Simulation summary

AM05 run on wurtzite beryllium oxide, (10-10) surface, 4.7 Å film finished: electron affinity = 1.44 eV; vs observed: BeO (P63mc): electron affinity = 1.5 eV
GGA-PBE run on ordered Ge0.5Sn0.5O2 (Cmmm, #65), (100) surface, 13.1 Å film finished: electron affinity = 7.28 eV
r2SCAN+rVV10 run on ordered HfPtSe1.5S2.5, 2D slab finished: electron affinity = 4.82 eV
GGA-PBEsol run on ordered In0.6Al0.4P (R3m, #160), (11-20) surface, 8.2 Å film finished: electron affinity = 4.07 eV